Calculations on orthorhombic BeZn4SeTe4 (Imm2, no. 44) with r²SCAN yield a density of 5.457 g/cm³, a mean distance to the nearest neighbour of 2.546 Å, a lattice constant a of 4.200 Å, a lattice constant b of 4.200 Å, a lattice constant c of 29.66 Å and a mean distance from the Be site to its 4 nearest neighbours of 2.493 Å. With GGA-PBEsol, we obtain for Ir2CuPtAl4 (C222) a density of states within about 0.4 eV of the Fermi level of 0.317 states/eV per atom, a shear modulus (Hill average) of 93.61 GPa, a Young's modulus (Hill average) of 243.3 GPa, a highest zone-centre vibration of the computed cell of 477.6 cm⁻¹, an energy of mixing from IrCuAl2 and IrPtAl2 in the Cmme structure of -28.04 meV/atom and a Poisson's ratio (Hill average) of 0.299. Calculations on tetragonal LaCuN (lanthanum copper nitride) (P4/nmm, no. 129) with r²SCAN yield a density of states within about 0.2 eV of the Fermi level of 0.327 states/eV per atom, a Drude plasma energy (mean over directions) of 3.772 eV, a Drude plasma energy (in the basal plane) of 2.981 eV, a Drude plasma energy (along c) of 4.990 eV, a resistivity times mean free path, ρλ (mean over directions) of 20.14 10⁻¹⁶ Ω m² and a resistivity times mean free path, ρλ (in the basal plane) of 33.96 10⁻¹⁶ Ω m². With WC, we obtain for tetragonal ordered Hf0.5Zr0.5Au (P4mm, no. 99) an energy of formation of -0.59 eV/atom. With DFT-LDA, we obtain for monoclinic SrSnSe2 (strontium tin selenide) (Cm, no. 8) an energy of formation of -1.26 eV/atom. With HISS, we obtain for rhombohedral V2IrC (vanadium iridium carbide) (R-3m, no. 166) a theoretical band gap of 0.00 eV. Calculations on Sc6Ga2N (Fm-3m) (+1% biaxial strain in the (001) plane) with r²SCAN yield a density of states within about 0.2 eV of the Fermi level of 0.930 states/eV per atom, an energy relative to the unstrained cell of 1.686 meV/atom and a mean in-plane stress, positive in tension of 1.416 GPa. With r²SCAN, we obtain for manganese aluminium boride MAB phase (under uniaxial strain of -2% in the [100] direction) (remark: without LO-TO splitting) a top optical phonon of 939 cm-1. Calculations on Au2GaSb (R-3m) with GGA-PBEsol yield a volume of 20.3 Å³/atom. With GAM, we obtain for Hg3Zn4Se7 (R3) an energy of formation of -0.33 eV/atom. Calculations on monoclinic Sn2HfGeN4 (Cm, no. 8) (under uniaxial strain of +3% in the [010] direction) with r²SCAN (remark: without LO-TO splitting) yield a top optical phonon of 762 cm-1. With MS0, we obtain for tetragonal ordered CuIn0.5Ga0.5Te2 (I-4, no. 82) a volume of 28.3 Å³/atom. Calculations on 1T-NbTe2 (P-3m1) (-0.5% uniaxial strain along [1-100]) with rev-vdW-DF2 yield a density of states within about 0.2 eV of the Fermi level of 0.692 states/eV per atom, a mean Fermi velocity of 4.194 10⁵ m/s, an energy relative to the unstrained cell of 0.182 meV/atom and a uniaxial stress, positive in tension of -0.431 GPa. Calculations on tetragonal Mg2PtAg intermetallic (P4/mmm, no. 123) with r²SCAN (remark: without LO-TO splitting) yield a top optical phonon of 287 cm-1. Calculations on monoclinic LaLuS2F2 (C2/m, no. 12) with r²SCAN yield a density of 6.454 g/cm³, a mean distance to the nearest neighbour of 2.464 Å, a lattice constant a of 16.80 Å, a lattice constant b of 4.025 Å, a lattice constant c of 6.928 Å and a β of the conventional cell of 114.0 °. Calculations on monoclinic SrIn2I4 (strontium indium iodide) (C2/m, no. 12) (biaxially strained by -1.6% in the (010) plane) with rVV10 yield a volume of 41.5 Å³/atom. With r²SCAN, we obtain for orthorhombic LuO3 (lutetium oxide) (Cmcm, no. 63) (+2% biaxial strain parallel to (001), zero out-of-plane strain) a lowest optical phonon at the zone centre (negative if imaginary) of -261.5 cm⁻¹. With r²SCAN, we obtain for In6WO12 (R-3) (-2.4% uniaxial strain along [0001]) an energy relative to the unstrained cell of 4.890 meV/atom and a uniaxial stress, positive in tension of -5.375 GPa. Calculations on orthorhombic Ca2CdNi2 intermetallic (Immm, no. 71) with DFT-LDA yield a density of states within about 0.2 eV of the Fermi level of 0.527 states/eV per atom. Calculations on monoclinic Na3La2AcTe6 (sodium lanthanum actinium telluride) (C2/m, no. 12) with GGA-PBEsol yield a theoretical band gap of 1.44 eV. Calculations on CaCu2As2 (P-3m1) with PET-OMat-S (machine-learned potential) (remark: doubtful: the cell is unstable against strain in DFT) yield an elastic constant C44 of 24.06 GPa, a Poisson's ratio (Hill average) of 0.318, a longitudinal speed of sound in a polycrystal of 4.224 km/s, a transverse speed of sound in a polycrystal of 2.184 km/s and an elastic Debye temperature of 270.2 K. Calculations on tetragonal Fr2LiScBr2Cl4 (I4/mmm, no. 139) with AM05 yield a hole mass (harmonic mean over directions) of 1.340 m_e. With GGA-PBEsol, we obtain for tetragonal Na2MgPbSe4 (sodium magnesium lead selenide) (I-4, no. 82) (at p = 1 GPa) (remark: doubtful: it relaxed to a cell whose proportions differ from the given one's by over 8%; without LO-TO splitting) a top optical phonon of 320 cm-1. Calculations on Tl2Ga2Se3Te (R3m) (+2.4% biaxial strain in the (0001) plane) with DFT-LDA yield an energy relative to the unstrained cell of 7.872 meV/atom and a mean in-plane stress, positive in tension of 1.805 GPa.